Calculations on La2S3 (lanthanum sulfide) (No. 148) (on the lattice of Lu2S3) with r²SCAN yield a mean electronic relative permittivity of 6.271, a long-wavelength refractive index (mean over directions) of 2.504 and a birefringence (extraordinary less ordinary index) of -0.137. As measured, unstrained La2S3 (γ, Th3P4-defect structure, I-43d) has an electronic permittivity of 7 and a refractive index of 2.8 (at 550 nm).